Calculated properties

wurtzite zinc oxide [No. 186] (under biaxial strain of -1% in the (10-10) plane) was studied in PBEsol, where its energy difference ΔE with respect to the unstrained lattice equals 1.342 meV atom⁻¹ and its mean in-plane stress (negative in compression) equals -1.814 GPa.
Within PET-OMAD-S (machine-learned potential), La₂B₃C [No. 44] (remark: without LO-TO splitting) is found to have a highest phonon wavenumber at q = 0 (without LO–TO splitting) of 751 1/cm.
Within EAM (force field), Ag₈CuNi [No. 65] (under biaxial strain of +3% in the (001) plane) (remark: without LO-TO splitting) is found to have a highest phonon wavenumber at q = 0 (without LO–TO splitting) of 192 1/cm.
Within PBEsol+D3, Sr2SiO4 [I4/mmm] is found to have a Debye temperature from elastic constants of 604.1 K.